Computed values

Task: estimate the r2SCAN with semicore states result for an O atom (bonded to 2 Ga and 2 Zn at 1.93 to 2.16 Å) in amorphous InGaZnO4 (cooled at 3 K/ps) (defect-free, quenched sample 2) (remark: such values missed their lab check; a learned potential made the glass).
Answer: quadrupole coupling C_Q of ¹⁷O 3.38 MHz

Task: estimate the LAK on r2SCAN geometries result for an O atom (bonded to 3 Ga; 3.36 Å from the defect) at interstitial H (charge +1; as a hydroxyl; nearest metals Ga at 2.3 Å, Ga at 2.4 Å, Zn at 2.4 Å, Ga at 2.7 Å and Ga at 2.8 Å) in a-Ga-Zn-O (cation ratio Ga:Zn = 5:1) (remark: such values missed their lab check; a learned potential made the glass).
Answer: quadrupole coupling C_Q of ¹⁷O 3.11 MHz